Simulation summary

According to LAK on r2SCAN geometries, an O atom (bonded to 1 In and 2 Ga; 3.03 Å from the defect) at interstitial H (charge -1; as H on metal; nearest metals Ga at 1.7 Å, In at 2.0 Å, Ga at 2.7 Å, In at 3.3 Å and In at 3.3 Å) in amorphous In-Ga oxide (In:Ga = 1:1) (remark: such values missed their lab check; a learned potential made the glass; usually not the lowest form at this charge) has a nuclear quadrupole coupling constant C_Q of ¹⁷O of 5.27 MHz. At the HSE06-D3(BJ)//r2SCAN+rVV10 level, the reaction O-H* + Ru(PhEt)(Et-chd) → O-Ru(PhEt)(Et-chd·H)* (Ru(PhEt)(Et-chd) = (1-ethyl-1,4-cyclohexadiene)(ethylbenzene)ruthenium) on a-TiO2 slab with 4.1 surface OH per nm² (1.46 nm² supercell) (remark: not checked against measurements; one patch of a glass that a learned potential made) shows a ΔE_r for forming the adsorbed products from the non-interacting reactants, with the surface annealed of -1.62 eV. According to HSE06 on r2SCAN geometries, an O atom (neighbours Ga at 1.86 Å (which has 3 O), Zn at 1.92 Å (4 O), Zn at 2.01 Å (5 O), Zn at 2.07 Å (4 O); 2.94 Å from the defect) at an O vacancy (charge +1; the missing O was bonded to 1 Ga and 2 Zn; nearest metals Ga at 1.9 Å, Zn at 2.2 Å, Zn at 2.3 Å, Zn at 3.3 Å and Zn at 3.4 Å) in amorphous ternary oxide containing gallium and zinc in a mole ratio of 1 to 2 (remark: a learned potential made the glass; this form is never the stable one in HSE06) has a s-channel spin population in the atom's projector augmented-wave sphere of 0.006 electrons and a spin-up minus spin-down p occupancy of the atom's PAW sphere of 0.041 electrons. According to RPBE, a Si dangling bond (backed by two N and one O) near the interface of Si4O5N2 on Si(001) (4.1 Å into the amorphous Si4O5N2 from interface 1, total charge 0, reaction: Si-H + HF → Si-F + H2) (remark: one path at one site in one model; an end point may not be fully relaxed; more than one step, with one saddle converged; the products have a lower arrangement; not checked against measurements) has a reverse energy barrier of 1.67 eV. According to r2SCAN+rVV10, an inhibitor layer of CF3COOH (bound by CF3COOH → C2O2F3* + ½ H2) on Cu(111) (clean surface) (inhibitor coverage 0.7 nm⁻² (molecules), 1.48 nm² cell) has a vdW surface coverage fraction of 0.13, a largest opening diameter of 10.5 angstrom and an average height of each molecule's highest atom above the surface of 4.7 angstrom. At the LAK on r2SCAN geometries level, a Ga atom (bonded to 4 O; 3.42 Å from the defect) at interstitial H (charge +1; as a hydroxyl; nearest metals In at 2.7 Å, Ga at 2.9 Å, In at 2.9 Å, Ga at 3.2 Å and Ga at 3.3 Å) in amorphous In-Ga-Zn-O (In:Ga:Zn = 1:2:1) (remark: such values missed their lab check; a learned potential made the glass; includes a lasting rearrangement of the glass) shows a ⁷¹Ga quadrupolar coupling constant C_Q of 9.7 MHz. At the scalar-relativistic LDA level, the isolated neutral Ge–Lu diatomic system (energies in the center-of-mass system, classical scattering by the repulsive branch of the lowest state identified) (remark: not checked against measurements) shows a transport cross-section σ_tr at E = 100 eV of 4.48 Å², a transport cross-section σ_tr at E = 300 eV of 2.88 Å², a transport cross-section σ_tr at E = 1000 eV of 1.64 Å² and a transport cross-section σ_tr at E = 3000 eV of 0.920 Å². According to r2SCAN, the complex formed by a C vacancy and a C vacancy (VC–VC) in 4H-SiC (4H phase, q = -2, C lattice site with 4 C–Si distances of 1.89 Å) (remark: such values missed their lab check; the frozen core may make Si's shifts 10 to 20% too large) has an initial-state ΔBE(Si 2p) vs. defect-free crystal (single atom at r = 3.3 Å from defect center) of -0.99 eV. At the r2SCAN+rVV10 level, an Al atom (bonded to O and 2 C, and to 2 Ru of the surface) of intact adsorbed AlMe2(OiPr) on bare RuAl(110) (coverage 1.00 per nm²) (remark: at best metastable, as a reacted form is lower) shows an aluminum–oxygen bond length of 1.84 angstrom, a d_min(Al–C) of 1.96 angstrom, a longest Al–C bond length of 2.20 angstrom, a smallest r(Al–Ru) to a substrate atom of 2.49 angstrom, an Al-Ru bond length to surface (max) of 2.61 angstrom and a height along the surface normal, measured from the adsorbate-free slab's topmost heavy atom of 2.1 angstrom. According to r2SCAN+rVV10, the band of the N-H stretch of hydrogen-bonded NH bonded to three Ga (6 modes per cell) on GaN(10-10), with one F on each top Ga and one H on each top N (cell area 1.0 nm²) has a lower end of the band's harmonic frequency range of 3356 cm-1 and a position of the band's highest-lying mode in the harmonic approximation of 3362 cm-1. At the rev-vdW-DF2 level, *CH3NH → *CH2NH + *H on the Ni/Si-terminated NiSi(111) facet (remark: the barrier may be too low, as DFT didn't follow the whole path) shows a transition-state C–H bond length for the bond being broken of 1.85 angstrom, a ν_imag of the transition state (magnitude, slab frozen) of 390 cm-1, a net adsorbate charge at the transition state from Bader analysis of -0.81 e and a zero-point energy correction to the forward activation energy of -0.12 eV. At the rev-vdW-DF2 level, the reaction Ir(CH3NC(CH2)NCH3)(CO)2* → Ir(CO)2* + CH3NC(CH2)NCH3* on Si-terminated IrSi(011) (axes b < a < c) (remark: this method missed its lab check) shows an E_TS − E_IS, with the adsorbed reactant as initial state of 0.56 eV. At the DD-RSH-CAM level, Zn in an interstitial position (Zn_i) in ζ-Nb2O5 (remark: a lower state may be missing; this method missed its lab check) shows a transition level ε(2+/+) measured from the VBM of 4.31 eV and a transition level ε(2+/+) measured down from the CBM of 0.66 eV. According to r2SCAN+rVV10, the reaction [C6H6N]* + Mo(CO)6 → [C6H6N]Mo(CO)5* + CO at a full inhibitor layer of aniline (bound by aniline + OH* → C6H6N* + H2O; 4.5 per nm²), less one molecule per cell, on amorphous Al2O3 with 7.2 OH per nm² (1.11 nm² cell) (remark: one patch of a glass that a learned potential made; the slab has a lower form) has a r‡(Mo–N) for the reacting atoms of 2.95 angstrom and a r‡(Mo–C) for the reacting atoms of 2.81 angstrom. According to HSE06 on r2SCAN geometries, the intrinsic I_2 fault on the (0001) plane in InN (P63mc) (n = 2×10²⁰ cm⁻³) (remark: not checked against measurements) has a planar fault energy of 97.8 mJ/m². At the r2SCAN level, P on O's site in MgO (Fm-3m) (net spin 2 μB at charge +1 and 1 μB at charge 0) (remark: such energies were too low in their lab check) shows a vertical transition energy for radiative electron capture, initial charge state +1 of 3.18 eV, a vertical photoionisation energy for electron release from charge state 0 of 5.15 eV, a vertical transition energy for radiative hole capture, initial charge state 0 of 0.54 eV and a vertical valence-band-to-defect transition energy, initial charge +1 of 2.51 eV. At the RPBE//rev-vdW-DF2 level, the reaction Ru(dmbd)* → Ru* + dmbd* on Ru(0001) (dmbd: 2,3-dimethylbutadiene) (remark: DFT didn't follow the whole path) shows an E_TS − E_IS, with the adsorbed reactant as initial state of 1.56 eV. At the PW6B95-D3(BJ)//ωB97X-D3(BJ) level, the gas-phase reaction between Ti(CH3)Cl3 and SiH2 yielding the insertion product Ti(SiH2Cl)(CH3)Cl2 (remark: the same calculation in ωB97M-V missed its lab check on activation energies) shows a 298 K enthalpy of the transition structure for elementary step 2 of 2 on the singlet PES relative to infinitely separated reactants of -136.9 kJ mol⁻¹. According to PBE0-D3(BJ)//ωB97X-D3(BJ), the gas-phase dissociative electron attachment e⁻ + AlHEt → AlEt + H⁻ (remark: not checked against measurements) has a thermodynamic threshold energy at 0 K of 1.47 eV. At the HSE06 level, N at the O position (NO) in low quartz (SiO2) (charge +1, spin 1, about C1 symmetry, nucleus: Si with 3 O at 1.58 to 1.59 Å and 1 N at 1.80 Å, 1.8 Å from the atom with the most spin) (remark: HSE06, which gave the structure, may spread the hole too far; the isotropic part lacks core polarization) shows an isotropic hyperfine interaction with the ²⁹Si nucleus of 22.7 MHz and a ²⁹Si anisotropic HFCC A_aniso (A∥ = A_iso + 2A_aniso) of -0.70 MHz. At the HSE06 (relaxed in HSE06) level, fluorine substituting for oxygen in amorphous indium gallium zinc oxide (In:Ga:Zn = 1:3:6) (O site with d(O–Ga) = 1.87 Å and d(O–Zn) = 1.97, 2.05, 2.05 Å in the defect-free cell, ε_F at CBM, μ = ½E(F2) and ½E(O2)) (remark: a learned potential made the glass; not checked against measurements; one site in one model; includes a lasting rearrangement of the glass) shows a defect formation energy, q = +1 of -0.59 eV. At the r2SCAN+rVV10 level, the P21/c monoclinic phase of Hf0.5Zr0.5O2 with Sc dopants at 6.25% of cation sites and charge-neutralizing O vacancies at 1.56% of sites (polar-phase (001) in-plane lattice, ε_∥ = 0%, this phase in its lowest-energy epitaxial orientation, single quasirandom Hf15Zr15Sc2O63 supercell) shows a lattice angle β of 98.7 deg, a cell volume divided by the number of cation sites of 34.40 Å^3 and a mean biaxial stress (tension positive) of -0.9 GPa. According to r2SCAN, an O atom (bonded to 3 In; to 3 In and 1 Zn without the defect; 2.42 Å from the defect) at an O vacancy (charge +2; the missing O was bonded to 4 In; nearest metals In at 2.1 Å, In at 2.3 Å, In at 2.3 Å, In at 2.6 Å and Zn at 3.0 Å) in amorphous In-Zn oxide (In:Zn = 1:1) (remark: such values missed their lab check; a learned potential made the glass) has a nuclear quadrupole coupling constant C_Q of ¹⁷O of 4.29 MHz and an asymmetry parameter of the nuclear quadrupole interaction of 0.20. According to LAK on r2SCAN geometries, a Zn atom (bonded to 4 O; 3.18 Å from the defect) at an O vacancy (charge 0; the missing O was bonded to 2 In and 2 Zn; nearest metals Zn at 1.6 Å, In at 2.0 Å, Zn at 2.2 Å, In at 2.6 Å and Zn at 2.7 Å) in amorphous In-Zn oxide (In:Zn = 1:3) (remark: such values missed their lab check; a learned potential made the glass; it may ionize in a larger cell) has a ⁶⁷Zn quadrupole coupling C_Q (eQV_zz/h) of 16.2 MHz.